binary-encounter-Bethe (BEB) theory on Hartree-Fock orbitals with an ωB97M-V threshold gives gaseous SeCl(SMe) (name: chloro(methanethiolato)selenium) (remark: not checked against measurements) an electron-impact ionization rate coefficient (Maxwellian electrons, kT = 2 eV) of 4.9e-16 m³/s, an electron-impact ionization rate coefficient (Maxwellian electrons, kT = 3 eV) of 3.6e-15 m³/s, an electron-impact ionization rate coefficient (Maxwellian electrons, kT = 5 eV) of 2.1e-14 m³/s and an electron-impact ionization rate coefficient (Maxwellian electrons, kT = 10 eV) of 1e-13 m³/s. r²SCAN predicts that an O atom (bonded to 3 In; 3.26 Å from the defect) at interstitial H (charge +1; as a hydroxyl; nearest metals Ga at 2.4 Å, In at 2.6 Å, In at 2.9 Å, In at 3.1 Å and In at 3.3 Å) in amorphous In-Ga-Zn oxide (In:Ga:Zn = 10:1:1) (remark: not checked against measurements; a learned potential made the glass; includes a lasting rearrangement of the glass; without the cell's charged background, about 0.2 eV higher per unit of positive charge; with the core hole its sign may differ) has an initial-state O 1s binding-energy shift (relative to its element's mean in the defect-free film) of -0.14 eV and an initial-state O 1s binding-energy shift (relative to the same atom without the defect) of 0.43 eV. harmonic transition-state theory on r²SCAN+rVV10//rev-vdW-DF2 gives the reaction H2* + F* → HF* + H* on Mo/Si-terminated tetragonal MoSi2(110) (remark: the same calculation in rev-vdW-DF2 missed its lab check on barriers) a log10 of the forward rate constant in s⁻¹ (200 °C, per site at unit coverages) of -0.3, a log10 of the forward rate constant in s⁻¹ (300 °C, per site at unit coverages) of 1.9, a log10 of the forward rate constant in s⁻¹ (400 °C, per site at unit coverages) of 3.4 and a log10 of the backward rate constant in s⁻¹ (300 °C, per site at unit coverages) of 10.9. rev-vdW-DF2//r²SCAN+rVV10 predicts that N2H4 adsorbed on Si(100)-(2×1), with one H on each dimer atom (coverage 0.85 per nm², intact) (remark: not checked against measurements) has an adsorption energy (negative if bound) of -0.28 eV. optB88-vdW//rev-vdW-DF2 predicts that CH3CH(a) → CH3C(a) + H(a) on the Ir(211) facet (remark: the same calculation in rev-vdW-DF2 missed its lab check) has an activation barrier from the adsorbed reactant of 0.42 eV. HSE06 predicts that N-site P (PN) in monoclinic ordered In0.125Al0.875N (space group Cm) (ordered compound, not a random alloy, Wyckoff site 2a, 4 × Al at d_avg = 1.94 Å) (remark: this charge state isn't settled) has a distance from the P atom to its nearest neighbour, N (charge +6) of 1.69 Å, a displacement of the P atom from the lattice site (charge +6) of 1.57 Å, a distance from the P atom to its nearest neighbour, N (charge +2) of 1.84 Å, a displacement of the P atom from the lattice site (charge +2) of 0.37 Å, a distance from the P atom to its nearest neighbour, Al (charge +1) of 2.28 Å and a displacement of the P atom from the lattice site (charge +1) of 0.06 Å. RPBE + transition-state theory with r²SCAN vibrations gives orthorhombic nickel monosilicide (space group Pnma) (off-stoichiometric, +0.2 at.% Si) (remark: the same calculation in r2SCAN missed its lab check on diffusion in compounds; a lower path may exist) a Arrhenius activation energy at 300 °C of the net-transport (not tracer) diffusivity of whole formula units (along a) of 2.39 eV, a log10 of the net-transport (not tracer) diffusivity of whole formula units in cm²/s at 100 °C (along a) of -34.7, a log10 of the net-transport (not tracer) diffusivity of whole formula units in cm²/s at 300 °C (along a) of -23.4 and a log10 of the net-transport (not tracer) diffusivity of whole formula units in cm²/s at 400 °C (along a) of -20.3. HSE06 gives F on O's site in alpha-Al2O3 (space group R-3c) (charge 0, spin 1/2, about C2 symmetry) (remark: this charge is never the stable one) a net spin on all the Al atoms of 0.50 electrons, a net spin on all the F atoms of 0.17 electrons and a net spin on all the O atoms of 0.34 electrons. PBEsol ΔSCF on r²SCAN+rVV10 geometries gives a surface Mo atom (bonded to 10 Mo, and to 2 C and Mo of the adsorbate; 0.1 Å above the adsorbate-free surface's top heavy atom) beside intact adsorbed Mo(CO)6 on bare Mo(110) (coverage 0.89 per nm²) (remark: its lab check passed, but had no case like this; partly dissociated, with a bond stretched by over 18%) a core-level Mo 3d5/2 binding energy (from the Fermi level, calibrated to one measured line) of 227.91 eV and a core-level Mo 3d5/2 binding-energy shift (relative to the substrate's own line) of 0.01 eV. r²SCAN+rVV10 gives hexafluoroacetylacetone (enol) adsorbed on bare TiN(100) (0.86 intact molecules per nm²) (remark: at best metastable, as a reacted form is lower in r2SCAN+rVV10) a shortest bond from adsorbate C to surface Ti of 2.33 Å, a shortest bond from adsorbate O to surface Ti of 2.01 Å, a largest change in C-O bond length on adsorption of 0.163 Å, a largest change in C-C bond length on adsorption of 0.101 Å and a largest change in O-H bond length on adsorption of -0.033 Å. r²SCAN predicts that hafnium-doped wurtzite AlN (12.5% of the cation sites) with 4.17% compensating cation vacancies (zero stress, one Al40Hf6N48 SQS supercell, coherent switching path through the planar layered-hexagonal structure) (remark: the same calculation in r2SCAN+rVV10 missed its lab check; real films switch at far lower fields) has an intrinsic coercive field from the path's steepest slope (forward) of 20.3 MV/cm and an intrinsic coercive field from the path's steepest slope (backward) of 20.4 MV/cm. rev-vdW-DF2//r²SCAN+rVV10 gives the reaction N-H* + MoCl5 → N-MoCl4* + HCl at a full inhibitor layer of butylamine (bound by BuNH2 → C4H11N*; 1.7 per nm²), less one molecule per cell, on amorphous Si3N4, surface groups: 4.3 NH2/nm² + 4.3 NH/nm² (slab cell with a surface area of 1.16 nm²) (remark: not checked against measurements; an unconfirmed saddle; its edge-sharing tetrahedra may be unusually reactive; one patch of a glass that a learned potential made; the slab has a lower form) a transition-state energy (relative to the separated reactants) of -1.40 eV, an activation barrier (from the adsorbed state) of 0.35 eV and a shift of the transition-state energy by the inhibitor (inhibited less uninhibited surface, each at its best site) of -0.56 eV. CCSD(T)//ωB97X-D3(BJ) gives the gas-phase dissociative ionization e⁻ + InMe2(OSiH3) → InMe2 + SiH3O⁺ (rearranged) + 2 e⁻ (remark: not checked against measurements) a thermochemical threshold energy at 0 K of 10.57 eV. LAK with a full core hole on r²SCAN geometries predicts that an O atom (neighbours Ga at 1.95 Å (which has 3 O), In at 2.23 Å (6 O), In at 2.23 Å (6 O), In at 2.37 Å (6 O); 2.6 Å from the defect) at an O vacancy (charge 0; the missing O was bonded to 1 In and 2 Ga; nearest metals Ga at 1.7 Å, Ga at 1.7 Å, In at 2.5 Å, In at 2.9 Å and Ga at 3.2 Å) in In-Ga-O in the amorphous phase (In:Ga at. ratio 1:1) (1 eV broadening applied, energy calibrant: measured ZnO peak) (remark: such values missed their lab check; a learned potential made the glass) has an onset of the O K-edge absorption (where the cross-section reaches 0.25 Mb) of 531.65 eV, a centroid of the O K-edge absorption (over 528 to 548 eV) of 537.92 eV, a peak energy of the O K-edge absorption (1st of 2 peaks) of 532.8 eV and a peak energy of the O K-edge absorption (2nd of 2 peaks) of 539.1 eV. r²SCAN-D4//PBE0-D3(BJ) gives the gas-phase reaction TiCl3(OiPr) → TiCl3(OH) + propene (remark: not checked against measurements) a reaction enthalpy at 298 K of 93.8 kJ/mol. rev-vdW-DF2 gives the reaction PhEt* → cyclo[C(CH2CH2)CHCHCHCHCH]* + H* on Ru(10-15) (PhEt: ethylbenzene) a C-H distance in the transition state (breaking bond) of 1.49 Å, a magnitude of the transition state's imaginary frequency (rigid slab) of 916 cm-1, a net Bader charge on the adsorbate in the transition state of -0.39 e and a zero-point correction to the forward barrier of -0.13 eV.